Simulation summary

Formula; Symmetry; Case; Method; Result
NbSnPtSe4S2; -; freestanding sheet; PET-MAD-S 1.6 (machine-learned potential); alloy formation energy referenced to the corresponding NbSnPtS6 and NbSnPtSe6 sheets 3.506 meV atom⁻¹
In3Ga2AlN6; P3m1; neutral N vacancy (V_{N}) (next to 4 In), 36 atoms per supercell; PBEsol; "mean outward relaxation of the nearest neighbours around the defect -0.101 angstrom; max. displacement of host atoms 0.158 angstrom"